First-principles data

PBEsol+D3(BJ) predicts that cubic ZnBa2SeO6 in Fm-3m, No. 225 has a heat of formation of -1.95 eV per atom.